Simulation summary

| crystal | space group | system | theory | result |
|---|---|---|---|---|
| spinel CoFe2O4 | Fd-3m | element: O | r2SCAN+U, with a core hole | r2SCAN+U O 1s BE range over all sites 0.00 eV |
| SrAs2P | P-1 | - | DFT-r2SCAN | net spin moment 0.0 Bohr magnetons per atom |